According to DLPNO-CCSD(T)/CBS//B3LYP-D4 plus ωB97M-V/SMD solvation, HF₂⁻-induced Si–Si cleavage of SiH₂(SiH₃)-SiH₃ in water (cluster model for Si) (3 additional explicit H₂O, etchant at 1 mol L⁻¹, associative reaction path) (remark: this method missed its lab check; in ωB97M-V/SMD it lies below a neighboring minimum, so is no barrier from that side) has a Gibbs energy at 25 °C of the third activated complex (formation of the Si–F bond and transfer of hydrogen) taking the separated reactants as zero of 116.8 kJ mol⁻¹.
According to harmonic transition-state theory on r2SCAN+rVV10//rev-vdW-DF2, SiH₄* → SiH₃* + H* on Si-terminated C54-TiSi₂(111) with 7.3 Cl/nm² preadsorbed (simulation cell of 1.36 nm² in the surface plane) (remark: the same calculation in rev-vdW-DF2 missed its lab check on clean surfaces' barriers; the surface itself rearranges; the layer rearranges into a lower form than its reference; an adsorbed state may be short-lived; the layer has a lower arrangement that the search missed; counts from the reactant's rearranged layer; the top may be too high, as its layer is in a higher form than the reactant's; may include a further rebuilding of the surface) has a log10 of the reverse rate coefficient in s⁻¹ per surface site at 300 °C, for unit coverages of the reacting species of 1.8.
According to HSE06, monoclinic P21/c HfO₂ co-doped with In (3.12%) and Ta (3.12%) on the cation sublattice (stress-free, Hf₃₀InTaO₆₄ SQS supercell, one configuration) (remark: not checked against measurements) has an average high-frequency dielectric constant ε∞ of 4.29.
According to r2SCAN with semicore states, an O atom (bonded to 2 In and 2 Zn at 1.97 to 2.29 Å) in amorphous 2:1:2 indium-gallium-zinc oxide (defect-free, melt-quenched sample 4) (remark: such values missed their lab check; a learned potential made the glass) has a ¹⁷O QCC (C_Q) of 2.45 MHz.
According to r2SCAN, a K interstitial defect (Kᵢ) in quartz (SiO₂) in P3₂21 (global-minimum configuration found for each charge state) (remark: depends on the cell's size; not checked against measurements) has a V_rel (q = +1, EF = VBM) of 32.0 Å³, a relaxation volume in charge state +1 with the Fermi level at the conduction band minimum of 46.9 Å³, a strain derivative of the defect formation energy, dE_f/dε, for biaxial tension in the (001) plane, q = +1, EF at the VBM of -157 meV/%, a dE_f/dε for uniaxial stress ∥ [100] (ε > 0 in tension, q = +1, EF = E_VBM, min. over orientations) of -85 meV/% and a maximum strain derivative of the defect formation energy over orientations, uniaxial tension along [100], charge state +1, Fermi level at the VBM of -27 meV/%.
According to rev-vdW-DF2 on r2SCAN+rVV10 geometries, single Sc atom on a pristine graphene monolayer without a substrate (remark: not checked against measurements; assumes that the spin changes freely) has a permeation barrier across the sheet, referenced to the landing site of 7.10 eV.
At the r2SCAN+rVV10//rev-vdW-DF2 level, Si-terminated TiSi(210) (lattice constants b < c < a) with adsorbed Si₃H₈ (remark: the same calculation in rev-vdW-DF2 missed its lab check; an adsorbate has partly split) shows a ΔE_ads (negative for stable adsorption) of -2.44 eV and an energy of formation from SiH₄(g) and H₂(g) of -2.25 eV.
According to HSE06 on r2SCAN+rVV10 geometries, polar orthorhombic Pca2₁ ZrO₂ with Y on an Zr site paired with a vacant O site at the 180° domain wall on (010) (tetragonal order retained and polar layers in registry across the DW, defect charge +1, sites (0, 0, 0) and (-0.25, -0.25, -0.25) of the nonpolar reference cell, O site coordination 3, 1 pair/54 Å² of DW, DW propagation by intra-tetrahedral O displacement) (remark: not checked against measurements; the defect's form is only metastable; the wall slides freely from some places; only estimated from the clean wall's barrier; uncorrected for its images' field, which can attract the wall) has an overall DW propagation barrier across the defect site (easier direction) of 1.128 eV and an overall energy barrier for the domain wall to pass the defect, harder direction of 1.166 eV.
At the ωB97X-D3(BJ) level, gaseous c-C4F8O⁻ (doublet, much stretched, anion of: octafluorotetrahydrofuran) shows a smallest C–F separation of 1.346 Å, a smallest C–O separation of 1.379 Å and a shortest C-C distance of 1.463 Å.
At the rev-vdW-DF2 level, HCN on the (0001) surface of ruthenium precovered with 9.8 CH species per nm² (simulation cell of 1.02 nm² in the surface plane) (remark: this method missed its lab check on clean surfaces) shows a ΔE_ads (negative for stable adsorption) of -1.41 eV and an E_ads − E_ads(clean surface), positive if weaker of 0.64 eV.
At the r2SCAN level, a free-standing 0.98 nm diameter [111] nanowire of Ta in Im-3m (12 atoms per repeat) shows a fractional coordination loss 1 − ⟨Z⟩/Z_bulk of the ideal cut (neighbors within 3.44 Å) of 29 % and a fraction of undercoordinated atoms in the ideal bulk-cut structure of 75 %.
According to HSE06 (partly with r2SCAN force constants) + T-matrix and Boltzmann transport, Zn substituting for Al (ZnAl) in wurtzite AlN (defects of charge -1 at 1×10²⁰ cm⁻³, no scattering by free electrons or holes, mean over crystal directions) (remark: the same calculation in r2SCAN missed its lab check on dopants that give free carriers; the defect's scattering is probably a little low) has a lattice thermal conductivity reduction at 300 K of 51 % and an increase in inverse thermal conductivity at 300 K of 3.1 m K/kW.
According to ωB97M-V//r2SCAN+rVV10, Cl₂ on clean amorphous InGaZnO₄ (not dissociated, surface concentration 0.86E14 cm-2) (remark: not checked against measurements; partly dissociated, with a bond stretched by over 18%; one small patch, and a learned potential made the glass; at best metastable, as a reacted form is lower in r2SCAN+rVV10) has a binding energy to the surface (negative if bound) of -0.59 eV.
According to ωB97M-V//r2SCAN+rVV10, BuNH2 adsorbed on β-Si3N4(0001) with 6.0 F and 6.0 NH per nm² (not dissociated, surface concentration 0.67E14 cm-2) (remark: not checked against measurements) has a binding energy to the surface (negative if bound) of -0.64 eV.
According to ωB97X-D3(BJ), gaseous YOCl⁺ (doublet, cation of: chlorooxoyttrium) has a harmonic frequency 1 of 3 (lowest to highest) of 102 1/cm, a harmonic frequency 2 of 3 (lowest to highest) of 442 1/cm and a harmonic frequency 3 of 3 (lowest to highest) of 639 1/cm.
According to PBEsol (partly with r2SCAN force constants) + T-matrix, Sc substituting for In (ScIn) in zinc-blende InAs in F-43m (zero net charge) (remark: not checked against measurements; the host's gap nearly or wholly closes in this functional) has a frequency of resonant phonon scattering of 2.2 THz.
At the ωB97M-V//ωB97X-D3(BJ) level, gaseous MoOClI⁺ (cation of: chloroiodooxomolybdenum) shows a 2S+1 (ground state) of 2.
According to r2SCAN + defect scattering theory, W substituting for Mo (WMo) in cubic Mo₃Si in Pm-3n (remark: not checked against measurements; spin-orbit coupling would change it) has a Δρ0/c in the dilute limit of 0.126 μΩ cm per at.%.
According to ωB97M-V//ωB97X-D3(BJ), the gas-phase dissociative ionization e⁻ + Nb(NtBu)(NEt2) → Nb(NEt2) + NtBu⁺ (rearranged) + 2 e⁻ (remark: not checked against measurements; a ground state's spin is unsure) has a thermochemical threshold Eth(0 K) of 11.07 eV.
According to RPBE//rev-vdW-DF2, the decomposition of surface-bound BHF to surface-bound BF and hydrogen adatom on W(110) has an activation energy from the adsorbed reactant of 0.12 eV.
According to r2SCAN, a-HfO₂/a-In₂O₃ interface with a nearby oxygen vacancy (0.0 Å into the amorphous HfO2 from interface 1, total charge +2, reaction: H in the O vacancy + H on a nearby anion → the vacancy + H2) (remark: one path at one site in one model; an end point may not be fully relaxed; may include a change elsewhere in the stack; the start differs between HSE06 and r2SCAN; not checked against measurements) has a forward activation energy of 0.74 eV and a reaction energy of 0.52 eV.
According to PW6B95-D3(BJ)//ωB97X-D3(BJ), the exchange reaction MoO₂Br₂(g) + SiH₃N(CH₃)₂(g) → MoO₂(N(CH₃)₂)Br(g) + SiH₃Br(g) (remark: not checked against measurements) has a 298 K reaction enthalpy of -23.8 kJ mol⁻¹.
According to ωB97M-V//ωB97X-D3(BJ), the dissociation of gaseous IrCl₃(NH₂)⁻ into IrCl₃ and NH₂⁻ (remark: not checked against measurements; a ground state's spin is unsure) has an E_diss at 0 K of 5.83 eV.
According to r2SCAN, cerium-doped Hf₀.₅Zr₀.₅O₂ in the polar Pca2_1 phase, Ce on 6.25% of cation sites ((001) film with εxx = εyy = -1% in the film plane, one quasirandom Hf₁₅Zr₁₅Ce₂O₆₄ supercell, monodomain, index 1 for the long axis, index 3 for the polarization direction relative to fluorite) (remark: not checked against measurements) has a piezoelectric tensor component e33 of -1.11 C/m², a piezoelectric tensor component e31 of -1.34 C/m², a piezoelectric tensor component e32 of -1.61 C/m², a piezoelectric tensor component e15 of -0.14 C/m² and a piezoelectric tensor component e24 of 0.75 C/m².